| formula | symmetry | system | method | remark | result |
|---|---|---|---|---|---|
| Ca3YHf2As6 | C2/m | neutral As vacancy (site 2 of 2), 36-atom cell | r2SCAN meta-GGA | - | mean outward shift of the defect site's first shell of neighbours 0.218 Å; largest shift of a host atom 0.342 Å |
| VPtGa | I4mm | neutral platinum vacancy (Vac_Pt), 27-atom cell | r2SCAN meta-GGA | - | mean outward shift of the defect site's first shell of neighbours -0.050 Å; largest shift of a host atom 0.081 Å |
| Zr3In | I4/mmm | neutral Zr vacancy (site 2 of 2), 36-atom cell | r2SCAN meta-GGA | - | mean outward shift of the defect site's first shell of neighbours -0.033 Å; largest shift of a host atom 0.122 Å |
| Ta2PdSe6 | C2/m | neutral tantalum-on-palladium antisite (TaPd), 45-atom cell | r²SCAN+rVV10 | - | mean outward shift of the defect site's first shell of neighbours 0.070 Å; largest shift of a host atom 0.333 Å |
| Co5Ni4 | I4/mmm | neutral cobalt vacancy (VCo) (next to 8 Co and 4 Ni), 27-atom cell | DFT (PBEsol) | - | mean outward shift of the defect site's first shell of neighbours -0.004 Å; largest shift of a host atom 0.025 Å |
| AcScO3 | Imma | neutral actinium-on-scandium antisite (AcSc), 30-atom cell | HSE06 hybrid DFT | - | mean outward shift of the defect site's first shell of neighbours 0.221 Å; largest shift of a host atom 0.383 Å |
| Bi2OS2 | Cmc21 | neutral bismuth vacancy (VBi) (4-fold site), 30-atom cell | r2SCAN meta-GGA | doubtful: the result may have an error that comes from the set-up or the analysis | mean outward shift of the defect site's first shell of neighbours 0.939 Å |
| Cs2Li2ThSe4 | C2/m | neutral selenium vacancy (VSe) (4-fold site), 27-atom cell | r2SCAN meta-GGA | - | mean outward shift of the defect site's first shell of neighbours -0.018 Å; largest shift of a host atom 0.112 Å |
| Mg3La4Ag | P4/mmm | neutral lanthanum vacancy (VLa) (8-fold site), 32-atom cell | r2SCAN meta-GGA | - | mean outward shift of the defect site's first shell of neighbours -0.369 Å; largest shift of a host atom 0.393 Å |
| Y2PtGa8 | P4/mmm | neutral gallium vacancy (VGa) (site 3 of 3), 33-atom cell | r2SCAN meta-GGA | - | mean outward shift of the defect site's first shell of neighbours -0.055 Å; largest shift of a host atom 0.285 Å |
| TaRu3B | Pm-3m | neutral boron vacancy (VB), 35-atom cell | r2SCAN meta-GGA | - | mean outward shift of the defect site's first shell of neighbours -0.089 Å; largest shift of a host atom 0.117 Å |
| BaTiN2 | P4/nmm | neutral N vacancy (4-fold site), 32-atom cell | r2SCAN meta-GGA | - | mean outward shift of the defect site's first shell of neighbours 0.096 Å; largest shift of a host atom 0.143 Å |
| Sc3PdCu8 | P3m1 | neutral Sc vacancy (next to 12 Cu, 1 Pd and 3 Sc), 36-atom cell | r2SCAN meta-GGA | - | mean outward shift of the defect site's first shell of neighbours -0.032 Å; largest shift of a host atom 0.329 Å |
| Mo4Al3 | I4/mmm | neutral molybdenum vacancy (VMo) (next to 5 Al and 9 Mo), 35-atom cell | r2SCAN meta-GGA | - | mean outward shift of the defect site's first shell of neighbours -0.031 Å; largest shift of a host atom 0.140 Å |
| Sn4PtS9Se | P3m1 | neutral tin vacancy (VSn) (site 3 of 4), 45-atom cell | r²SCAN+D3(BJ) | - | mean outward shift of the defect site's first shell of neighbours -0.235 Å; largest shift of a host atom 1.913 Å |
| Ti3Ta2Nb2Ru7 | Pm | neutral tantalum vacancy (VTa) (site 1 of 2), 28-atom cell | r2SCAN meta-GGA | - | mean outward shift of the defect site's first shell of neighbours -0.030 Å; largest shift of a host atom 0.314 Å |